At the r2SCAN+rVV10 level, tetragonal P4mm PbTiO₃ (001) grown on a SrO-terminated SrRuO₃(001) bottom electrode and capped with an Ir(001) top electrode, in short circuit (17 cation planes thick, ending in TiO2, cubic perovskite SrRuO3 and fcc Ir strained to fit the film, abrupt single-domain model, polarized away from the top interface, reached by spontaneous reversal from the opposite polarity, planes counted from the interface that the polarization points away from) (remark: not checked against measurements) shows a mean net Bader charge on the cations of cation layer 1 of 2.20 e, a mean net Bader charge on the cations of cation layer 2 of 1.44 e, a mean net Bader charge on the cations of cation layer 3 of 2.30 e, a mean net Bader charge on the cations of cation layer 4 of 1.43 e, a mean net Bader charge on the cations of cation layer 5 of 2.30 e and a mean net Bader charge on the cations of cation layer 6 of 1.43 e.
At the r2SCAN+rVV10 level, a shorted SrMoO₃(001)/KNbO₃(001)/SrMoO₃(001) MFM stack (tetragonal P4mm ferroelectric, SrO electrode termination) (17 cation planes thick, ending in NbO2, cubic perovskite SrMoO3 strained to fit the film, started as one domain, polarity named as it started, planes counted from the interface that the polarization points away from) (remark: not checked against measurements; the film split into two opposed domains, so its polarization and field are only means) shows a mean net Bader charge on the cations of cation layer 1 of 2.76 e, a mean net Bader charge on the cations of cation layer 2 of 0.83 e, a mean net Bader charge on the cations of cation layer 3 of 2.84 e, a mean net Bader charge on the cations of cation layer 4 of 0.83 e, a mean net Bader charge on the cations of cation layer 5 of 2.84 e and a mean net Bader charge on the cations of cation layer 6 of 0.83 e.
At the r2SCAN+rVV10 level, a shorted capacitor of wurtzite ZnO (0001) between NiAl(110) electrodes (8 cation planes thick, CsCl-type NiAl strained to fit the film, abrupt single-domain model, planes counted from the interface that the polarization points away from) (remark: not checked against measurements) shows a mean net Bader charge on the cations of cation layer 1 of 1.21 e, a mean net Bader charge on the cations of cation layer 2 of 1.26 e, a mean net Bader charge on the cations of cation layer 3 of 1.26 e, a mean net Bader charge on the cations of cation layer 4 of 1.26 e, a mean net Bader charge on the cations of cation layer 5 of 1.27 e and a mean net Bader charge on the cations of cation layer 6 of 1.27 e.
At the r2SCAN+rVV10 level, the Pt(110)/ZrO₂(100)/Pt(110) heterostructure in short circuit with ZrO₂ in the P42/nmc phase (8 cation planes thick, clamped to the polar phase's lattice, pseudocubic indices, fourfold axis in the plane along the polar phase's long axis, fcc Pt strained to fit the film, abrupt single-domain model, planes counted from an interface, mean of both sides) (remark: not checked against measurements; the electrode is strained by up to 5.3%; an electrode reconstructed) shows a mean net Bader charge on the cations of cation layer 1 of 2.56 e, a mean net Bader charge on the cations of cation layer 2 of 2.68 e, a mean net Bader charge on the cations of cation layer 3 of 2.68 e and a mean net Bader charge on the cations of cation layer 4 of 2.68 e.
At the r2SCAN+rVV10 level, (0001)-oriented wurtzite Al₀.₆₇Sc₀.₃₃N between shorted (111)-oriented platinum electrodes (8 cation planes thick, ordered alloy with zigzag chains of the rarer cation, fcc Pt strained to fit the film, abrupt single-domain model, polarized from bottom to top, with one N vacancy in the layer of cation plane 6 from the bottom, one per 55 Å², neutral cell, planes counted from the interface that the polarization points away from) (remark: not checked against measurements) shows a mean net Bader charge on the cations of cation layer 1 of 2.23 e, a mean net Bader charge on the cations of cation layer 2 of 2.23 e, a mean net Bader charge on the cations of cation layer 3 of 2.23 e, a mean net Bader charge on the cations of cation layer 4 of 2.23 e, a mean net Bader charge on the cations of cation layer 5 of 2.22 e and a mean net Bader charge on the cations of cation layer 6 of 1.99 e.
According to r2SCAN+rVV10, the MoSi₂(110)/wz-ZnO(0001)/MoSi₂(110) stack in short circuit (8 cation planes thick, tetragonal MoSi2 strained to fit the film, abrupt single-domain model, planes counted from the interface that the polarization points away from) (remark: not checked against measurements; the electrode is strained by up to 5.6%) has a mean net Bader charge on the cations of cation layer 1 of 1.24 e, a mean net Bader charge on the cations of cation layer 2 of 1.26 e, a mean net Bader charge on the cations of cation layer 3 of 1.26 e, a mean net Bader charge on the cations of cation layer 4 of 1.27 e, a mean net Bader charge on the cations of cation layer 5 of 1.27 e and a mean net Bader charge on the cations of cation layer 6 of 1.27 e.